When Si: the Si(001) surface with 1 P and 1 H added, and 3 Si removed, structure 2a6cd0 is calculated with PBEsol, the energy difference ΔE with respect to the starting configuration is 0.08 eV.